Crystal & Symmetry & System & Functional & Remark & Result \\
\hline
orthorhombic La$_4$AuGaO & Cmcm, No. 63 & - & DFT (r2SCAN) & - & zz component of the Au electric-field-gradient tensor in its principal axis system 47.2 ×10²¹ V/m²; EFG asymmetry (Au) 0.02; absolute value of eQV_zz/h at the gold nucleus 625 MHz; highest NQR transition frequency for Au 312 MHz \\
triclinic Pd$_6$AuH$_3$ & P1, No. 1 & - & DFT (r2SCAN) & - & zz component of the Au electric-field-gradient tensor in its principal axis system 0.91 ×10²¹ V/m²; EFG asymmetry (Au) 0.84; absolute value of eQV_zz/h at the gold nucleus 12.0 MHz; highest NQR transition frequency for Au 6.67 MHz \\
MgFePt6 & P4/mmm & - & r²SCAN with spin–orbit coupling & - & magneto-crystalline anisotropy energy density K$_{MCA}$ 0.89 MJ/m³; anisotropy energy E$_{ani}$ 0.66 meV per magnetic atom; μ₀H_a 4.8 T; dimensionless magnetic hardness (κ) 2.26; theoretical maximum energy product 43 kJ/m³ \\
trigonal CaIn$_6$Sn$_2$ & P-3m1, No. 164 & - & DFT (r2SCAN) & - & convex hull distance ΔE$_{hull}$ 65 meV atom⁻¹ \\
MoCo8 & I4/mmm & - & r²SCAN with spin–orbit coupling & - & orbital moment of Mo for c-axis magnetisation 0.016 μB; Mo orbital moment for magnetization along the a axis 0.025 μB \\
tetragonal MoNiRhPt & I-4m2, No. 119 & - & DFT (r2SCAN) & - & zz component of the Rh electric-field-gradient tensor in its principal axis system 0.51 ×10²¹ V/m²; zz component of the Pt electric-field-gradient tensor in its principal axis system 1.06 ×10²¹ V/m²; EFG asymmetry (Pt) 0.00 \\
Ge2TeSe & R3m & Se on Ge's site, site 3a at 0 0 0.17 & hybrid DFT (HSE06) & further charges may be stable & charge-state transition level (0/2-) referenced to the VBM 0.10 eV; charge-state transition level (0/2-) under the CBM 0.36 eV; charge-state transition level (2-/4-) referenced to the VBM 0.33 eV; charge-state transition level (2-/4-) under the CBM 0.12 eV \\
monoclinic RbCaHgBr$_5$ & C2/c, No. 15 & - & r²SCAN+rVV10 & - & zz component of the Hg electric-field-gradient tensor in its principal axis system -10.7 ×10²¹ V/m²; EFG asymmetry (Hg) 0.23; absolute value of eQV_zz/h at the mercury nucleus 100 MHz; highest NQR transition frequency for Hg 50.6 MHz \\
Ti2VGa & P4/mmm & - & r²SCAN with spin–orbit coupling & - & magneto-crystalline anisotropy energy density K$_{MCA}$ 0.028 MJ/m³; anisotropy energy E$_{ani}$ 0.011 meV per magnetic atom \\
ZrC5H5Br3 & P-1 & electrons & r²SCAN with spin–orbit coupling & The electrons are so heavy that they may hop rather than move in bands, which the calculation assumes & maximum power factor divided by relaxation time at 300 K 3.7 ×10¹⁰ W/(m K² s) \\
orthorhombic MnTi$_2$NbO$_8$ & Cmmm, No. 65 & - & r²SCAN with spin–orbit coupling & - & orbital moment μ$_L$ of Mn for spins parallel to [0.03 1 0] -0.023 μB; orbital moment of Mn for c-axis magnetisation -0.005 μB \\
loellingite iron diarsenide & - & mobile holes (h⁺) & HSE06 with spin–orbit coupling & - & maximum power factor divided by relaxation time at 300 K 31 ×10¹⁰ W/(m K² s); maximum power factor divided by relaxation time at 600 K 90 ×10¹⁰ W/(m K² s); maximum power factor divided by relaxation time at 900 K 130 ×10¹⁰ W/(m K² s) \\
Al$_{4}$IrNiCo$_{2}$ & R-3m, rhombohedral & neutral Ni vacancy (VNi), Ni-rich & DFT (r2SCAN) & ends as Co on Ni's site beside a vacancy of Co & defect formation energy 1.27 eV \\
Mg$_3$Si$_2$O$_5$(OH)$_4$ bilayer (space group No. 185) & - & - & r²SCAN+rVV10 & - & work of separation W$_{sep}$ 0.223 J m-2; interlayer shear stiffness 6.8 GPa/nm \\
rhombohedral Ge$_4$TeSe$_3$ & R3m, No. 160 & antisite Se on the Ge sublattice (SeGe), 9b lattice site, (x, y, z) = (0.16, 0.84, 0.33), growth limit where this defect forms most easily & r²SCAN+rVV10 with HSE06 band edges & further charges may be stable & E$_{form}$ at the VBM (q = 0) 1.55 eV; E$_{form}$ at the VBM (q = -2) 1.61 eV \\
tetragonal RhAuSn$_4$ & P4/mmm, No. 123 & 197Au Mössbauer effect & DFT (r2SCAN) & - & quadrupolar splitting for Au -0.13 mm/s; zz component of the Au electric-field-gradient tensor in its principal axis system -1.22 ×10²¹ V/m²; EFG asymmetry (Au) 0.00 \\
Bi$_2$Te$_2$S/In2Se3-tet vdW heterojunction & - & - & r²SCAN+rVV10 & - & interface dipole energy -0.03 eV \\
orthorhombic CsSmSiS$_4$ & P2$_1$2$_1$2$_1$, No. 19 & - & r²SCAN+rVV10 & - & Cs root mean square displacement (1D RMSD) at 298 K 0.162 Å; Sm root mean square displacement (1D RMSD) at 298 K 0.103 Å; Si root mean square displacement (1D RMSD) at 298 K 0.101 Å; S root mean square displacement (1D RMSD) at 298 K 0.113 Å \\
rhombohedral Rb$_3$Ce$_3$TiS$_8$ & R-3m, No. 166 & - & hybrid DFT (HSE06) & - & calculated bandgap energy 2.06 eV \\
orthorhombic HgCd$_2$O$_3$ & Imm2, No. 44 & - & HSE06 with spin–orbit coupling & - & σ$_{aa}$/τ at zero doping and T = 300 K 0.0098 ×10¹⁸ per Ω m s; σ$_{aa}$/τ at zero doping and T = 600 K 0.37 ×10¹⁸ per Ω m s; σ$_{aa}$/τ at zero doping and T = 900 K 1.4 ×10¹⁸ per Ω m s; intrinsic electrical conductivity in the b direction divided by the relaxation time at 300 K 0.0097 ×10¹⁸ per Ω m s; intrinsic electrical conductivity in the b direction divided by the relaxation time at 600 K 0.36 ×10¹⁸ per Ω m s; intrinsic electrical conductivity in the b direction divided by the relaxation time at 900 K 1.4 ×10¹⁸ per Ω m s \\
tetragonal BaCa$_2$LaCo & P4/mmm, No. 123 & - & r²SCAN with spin–orbit coupling & - & orbital moment of Ba for c-axis magnetisation 0.000 μB; orbital moment of La for c-axis magnetisation -0.004 μB; Ba orbital moment for magnetization along the a axis -0.005 μB; La orbital moment for magnetization along the a axis 0.003 μB \\
La6RuIr2Au & R3 & - & DFT (r2SCAN) & - & absolute value of eQV_zz/h at the gold nucleus 161 MHz; highest NQR transition frequency for Au 80.5 MHz \\
tetragonal MgPd$_{14}$Pt & P4/mmm, No. 123 & - & DFT (r2SCAN) & - & zz component of the Pt electric-field-gradient tensor in its principal axis system 2.42 ×10²¹ V/m²; EFG asymmetry (Pt) 0.00 \\
tetragonal Sc$_4$Co$_3$Zn & P4/mmm, No. 123 & - & r²SCAN with spin–orbit coupling & - & magneto-crystalline anisotropy energy density K$_{MCA}$ -0.032 MJ/m³; anisotropy energy E$_{ani}$ -0.0088 meV per magnetic atom \\